DFT results

cubic Ac2Pu2O7 in Fd-3m was studied in r2SCAN, where its atomic volume equals 16.6 Å³ per atom.

orthorhombic La2RhPt9 in Cmmm was studied in r2SCAN, where its atomic volume equals 18.5 Å³ per atom.

Within r2SCAN, orthorhombic BaPt2Ge2 in Cmcm is found to have an atomic volume of 23.1 Å³ per atom.

Within r2SCAN+rVV10, Rb5TlCl6 in C2/m is found to have an atomic volume of 34.5 Å³ per atom.

Within r2SCAN+rVV10, Rb4H3Cl in Cmmm is found to have an atomic volume of 29.1 Å³ per atom.

cubic SrRh4As12 in Im-3 was studied in r2SCAN, where its atomic volume equals 18.7 Å³ per atom.

orthorhombic KPaSe4 in Cmme was studied in r2SCAN+rVV10, where its atomic volume equals 28.0 Å³ per atom.

Within r2SCAN, trigonal Ba14Ir3Au6 in P3m1 is found to have an atomic volume of 38.7 Å³ per atom.

Within r2SCAN, Hf2PdPt3 in Pmc21 is found to have an atomic volume of 16.8 Å³ per atom.

triclinic C14H14OSe in P-1 was studied in r2SCAN+rVV10, where its atomic volume equals 9.6 Å³ per atom.

orthorhombic Bi2InNbO7 in Imma was studied in r2SCAN, where its atomic volume equals 13.8 Å³ per atom.

Within r2SCAN+rVV10, trigonal Cs3Sr2CaBr9 in P-3m1 is found to have an atomic volume of 39.5 Å³ per atom.

Within r2SCAN+rVV10, Ba2SiTe4 in Pnma is found to have an atomic volume of 37.1 Å³ per atom.

Within r2SCAN, cubic Mg4Pt7Si6 in Im-3m is found to have an atomic volume of 15.3 Å³ per atom.

Within r2SCAN, monoclinic Ag3Ga8Al2 in C2/m is found to have an atomic volume of 18.2 Å³ per atom.

orthorhombic HfZr2Co in Pnma was studied in r2SCAN, where its atomic volume equals 19.9 Å³ per atom.